First-principles data

When TaN (P-6m2) is measured, a = 2.925, c = 2.876 Å (δ, WC type, N-deficient, TaN0.80-TaN0.90). When TaN (phase not stated) is measured, the density is 14.1 g/cm³ (X-ray density). We ran DFT-r2SCAN on θ-tantalum nitride and found that its lattice constant a is 2.936 Å, its c-axis length is 2.884 Å, its ρ is 15.03 g/cm3, its average nearest-neighbor distance ⟨d$_{NN}$⟩ is 2.226 Å and its average nearest-neighbor distance around Ta (CN = 6) is 2.226 Å.